[LDA] Sn3Ge5Se8 in No. 8, Cm site ordering, fraction of unlike pairs = 25% (remark: doubtful: it includes the strain energy of another functional's geometry): energy relative to the Cm order with 75% unlike pairs = 4.828 meV/atom